[DD-PBE0 on HSE06 geometries] alpha-quartz silicon(IV) oxide in P3221, no. 154, oxygen divacancy (V_O–V_O), charge +1, spin 1/2, about C1 symmetry, nucleus: Si with 4 O at 1.58 to 1.81 Å, part of the defect, 4.85 Å from the atom with the most spin (remark: this charge is never the stable one): site spin magnetisation (Voronoi-cell integration) = 0.000 electrons
[PBEsol on HSE06 geometries] monoclinic hafnium(IV) oxide in P21/c, no. 14, N–N defect pair (N_O–N_O), charge +1, spin 1/2, on the O site with 3 Hf at a mean 2.08 Å and the O site with 3 Hf at a mean 2.08 Å, about C1 symmetry, nucleus: Hf with 6 O at 2.04 to 2.26 Å and 1 N at 2.19 Å, 3.04 Å from the atom with the most spin: site spin magnetisation (Voronoi-cell integration) = 0.039 electrons
[PBEsol on HSE06 geometries] sinoite (disilicon dinitride oxide), Si-site Cu (Cu_Si), charge -1, spin 1, about C1 symmetry, nucleus: Si with 1 O at 1.59 Å and 3 N at 1.74 Å, 3.06 Å from the atom with the most spin: site spin magnetisation (Voronoi-cell integration) = 0.008 electrons
[r²SCAN on HSE06 geometries] 4H-carborundum, Si-site Cr (Cr_Si), 4H polytype, charge -2, spin 2, on the quasi-cubic site of Si, about C3v symmetry, nucleus: C with 4 Si at 1.86 to 1.90 Å, 4.78 Å from the atom with the most spin, mean of 6 alike: site spin magnetisation (Voronoi-cell integration) = 0.012 electrons
[r²SCAN on HSE06 geometries] monoclinic zirconium(IV) oxide, O-site F (F_O), charge 0, spin 1/2, on the O site with 3 Zr at a mean 2.09 Å, about C1 symmetry, nucleus: Zr with 7 O at 2.07 to 2.29 Å, 3.32 Å from the atom with the most spin: site spin magnetisation (Voronoi-cell integration) = 0.067 electrons
[r²SCAN on HSE06 geometries] C in Fd-3m, As on C's site, charge 0, spin 1/2, about C3v symmetry, nucleus: C with 4 C at 1.54 Å, 6.13 Å from the atom with the most spin (remark: the cell is far too small for this state): site spin magnetisation (Voronoi-cell integration) = 0.005 electrons
[hybrid DFT (HSE06)] cubic diindium trioxide, Mg–F defect pair (Mg_In–F_O), charge +1, spin 1/2, on the In site with 6 O at a mean 2.18 Å, about C1 symmetry, nucleus: F with 1 Mg at 2.14 Å and 3 In at 2.23 to 2.42 Å, part of the defect, 3.02 Å from the atom with the most spin: site spin magnetisation (Voronoi-cell integration) = 0.001 electrons, spin-up minus spin-down p occupation in the atom's PAW sphere = 0.001 electrons
[hybrid DFT (HSE06)] elemental silicon, Au–Al defect pair (Au_Si–Al_Si), charge +1, spin 1/2, about Cs symmetry, nucleus: Si with 3 Si at 2.33 to 2.37 Å and 1 Au at 2.45 Å, 4.12 Å from the atom with the most spin, mean of 2 alike: site spin magnetisation (Voronoi-cell integration) = 0.075 electrons, s-projected spin magnetization within the atom's PAW sphere = 0.002 electrons, spin-up minus spin-down p occupation in the atom's PAW sphere = 0.026 electrons, Nd↑ − Nd↓ in the atom's PAW sphere = 0.003 electrons